First-principles data

Y₂Lu₂As₂SbBi (P2/m) by DFT (PBEsol) -> density of states within about 0.4 eV of the Fermi energy 0.196 states/eV per atom, excess enthalpy over a mechanical mixture of P2/m Lu₄As₂SbBi and P2/m Y₄As₂SbBi 4.438 meV atom⁻¹